Crystal & Space group & Functional & Remark & Result & experiment \\
\hline
Ga$_3$Ag$_4$Ba$_2$Ge & P$\bar{4}$m2 & r²SCAN & - & mean Bader effective charge Q$_B$ of Ba 1.28 e; mean Bader effective charge Q$_B$ of Ag -0.52 e; mean Bader effective charge Q$_B$ of Ga -0.03 e; mean Bader effective charge Q$_B$ of Ge -0.39 e & - \\
ScHf3Ir2 & Pmc21 & r²SCAN & - & electric field gradient V$_{zz}$ at Sc -1.40 ×10²¹ V/m²; η$_Q$(Sc) 0.25; magnitude of e²qQ/h at the Sc site 7.45 MHz; highest-frequency Sc NQR line 1.59 MHz & - \\
Na3NiCo3O8 & R-3m & r2SCAN+U & - & formation energy relative to the convex hull 0.0 meV/atom; ρ 4.87 g/cm³ & - \\
Zn$_2$PdBa & R3m & r²SCAN & - & density of states at the Fermi level 0.59 per eV per atom & - \\
YFe8Al4 & I4/mmm & r²SCAN & - & electric field gradient V$_{zz}$ at Y -1.66 ×10²¹ V/m²; η$_Q$(Y) 0.00; electric field gradient V$_{zz}$ at Al -1.46 ×10²¹ V/m²; η$_Q$(Al) 0.83; magnitude of e²qQ/h at the Al site 5.19 MHz; highest-frequency Al NQR line 1.41 MHz & - \\
HgC$_2$NH$_8$Br$_3$ & P2$_1$/m & r2SCAN+rVV10 & - & m$_e$*[010] 0.82 m₀; m$_e$* at 15° from c 0.99 m₀; electron eff. mass (15° off the (100) normal) 1.4 m₀ & - \\
PaSrCl$_6$ & C2/m & r2SCAN+rVV10 shifted to the HSE06 gap & - & static refractive index n(0) 1.68; high-frequency dielectric constant 2.83; n at 589 nm 1.70; birefringence in the long-wavelength limit 0.038; Δn(589 nm) 0.040; Abbe no. 45 & - \\
RhFe$_2$Ti$_3$ & P4/mmm & r²SCAN & metallic, and in good metals electrons carry most of the heat & ratio of bulk to shear moduli (K/G) 1.92; compressional wave velocity 6.06 km s⁻¹; transverse elastic wave velocity v$_t$ 3.36 km s⁻¹; average sound speed v$_{avg}$ 3.74 km s⁻¹; T$_D$ 465 K; κ$_{ph}$,min 1.2 W/m·K & - \\
FeB4 & Immm & r²SCAN & - & elastic constant C$_{44}$ 157 GPa; elastic constant C$_{55}$ 221 GPa; elastic constant C$_{66}$ 204 GPa & - \\
In$_4$Sc$_2$O$_9$ & P$\bar{3}$c1 & r²SCAN & - & energy separation between the two highest valence bands 0.00 eV & - \\
KBiW$_2$O$_8$ (potassium bismuth double tungstate) & C2/c & r²SCAN & - & B$_0$ 90 GPa & - \\
orthorhombic copper metagermanate & - & r2SCAN+rVV10 shifted to the HSE06 gap & - & static refractive index n(0) 1.89; high-frequency dielectric constant 3.58; n at 589 nm 1.94; birefringence in the long-wavelength limit 0.156; Δn(589 nm) 0.182; Abbe no. 24 & electronic permittivity = 3 (along y, axis labelled y in source) \\
Cu$_3$Tm$_2$KSe$_5$ & Cmcm & r²SCAN & - & m*$_{DOS}$ (electrons) 0.61 m₀; CB effective density of states at 300 K 1.2e+19 cm⁻³; energy separation between the two lowest conduction bands 0.03 eV; effective hole mass 0.64 m₀; hole density-of-states effective mass 0.89 m₀; N$_v$ at 300 K 2.1e+19 cm⁻³ & - \\
AgPtRhBa$_6$ & P$\bar{3}$1c & r²SCAN & - & density of states at the Fermi level 0.55 per eV per atom & - \\
V2OF5 & P1 & r2SCAN+U & - & calculated band gap 1.28 eV & - \\
SrPt3Si2 & P6/mmm & r²SCAN & - & B$_0$ 151 GPa & - \\